Calculated properties

NbWTi₂O₈ (space group P2/m) | RPBE (remark: doubtful: it includes the strain energy of another functional's geometry) | E_form -2.3 eV atom⁻¹
Fe₆GaBi (space group P6̄m2) | LDA | E_form 0.2 eV atom⁻¹
In₂Ga₂AlP₅ (space group C2), C2-type ordering | MS2 (remark: doubtful: it includes the strain energy of another functional's geometry) | E_form -0.4 eV atom⁻¹
RhCu₅Al₆ (space group Pmmm) | PBE | E_form -0.3 eV atom⁻¹
HfTaVSi₆ (space group P2) | MACE-MPA-0 (machine-learned potential) | E_form -0.4 eV atom⁻¹
Au2PdSn3 (space group P-3m1) | PBEsol | E_form -0.3 eV atom⁻¹
NbTaTi₂Si₄ (space group Pmmm) | r²SCAN | E_form -0.4 eV atom⁻¹
PbGeCSi (space group P3m1) | PBEsol | E_form 0.7 eV atom⁻¹
Hg₃S₂Se (space group C2) | MACE-MPA-0+D3(BJ) (machine-learned potential) | E_form -0.2 eV atom⁻¹
NaCaNi₂F₇ (space group Imma) | PBE+U | E_form -3.0 eV atom⁻¹
InY2AlN4 (space group P3m1), P3m1 order with 30% unlike pairs | MACE-MPA-0 (machine-learned potential) | E_form -1.0 eV atom⁻¹
Sn₂Ge₃C₇ (space group P3m1) | r²SCAN | E_form 1.0 eV atom⁻¹
InGaTe₂ (space group R3̄m) | RPBE (remark: doubtful: it includes the strain energy of another functional's geometry) | E_form -0.2 eV atom⁻¹
TiTaRu₂ (space group P2/m) | PBEsol (remark: doubtful: it includes the strain energy of another functional's geometry) | E_form -0.2 eV atom⁻¹
Cs₂RbMnF₇ (space group P4/mbm) | PBE+U | E_form -2.9 eV atom⁻¹
ScAlO₃ (space group Cm) | MACE-MPA-0 (machine-learned potential) | E_form -3.3 eV atom⁻¹